Formula & Symmetry & System & Functional & Result \\
\hline
GeSeSnTe & Pmn2$_1$, No. 31 & uniaxial [100] strain of +0.75% & rev-vdW-DF2 & total energy per atom referenced to zero strain 0.205 meV atom⁻¹; uniaxial stress (tension positive) 0.347 GPa \\
KLuS$_2$ & R$\bar{3}$m, No. 166 & (10$\bar{1}$0) biaxial strain, ε$_∥$ = +3%, ε$_⊥$ = 0 & PBEsol+D3(BJ) & total energy per atom referenced to zero strain 16.43 meV atom⁻¹; mean biaxial stress (tension positive) 3.544 GPa \\